| Compound | Symmetry | System | Theory | Remark | Result |
|---|---|---|---|---|---|
| rhombohedral Ni$_3$C | No. 167 | (10$\bar{1}$0) plane strained biaxially by -1% | r2SCAN meta-GGA | - | volume 9.5 Å³ per atom |
| trigonal CdHgZnS$_3$ | No. 156 | - | PET-MAD-S 1.6 (machine-learned potential) | without LO-TO splitting | highest zone-center phonon 323 cm⁻¹ |